Computed values

* Rb2Pd3Se4 (Fddd), -0.5% axial strain in the [010] direction: hybrid DFT (HSE06) calculated energy band gap 1.7 eV